Simulation summary

| Formula | Symmetry | Theory | Volume [A^3/atom] |
|---|---|---|---|
| Sr₃InPO₃ | P6₃/mmc | r2SCAN+D4 | 24.1 |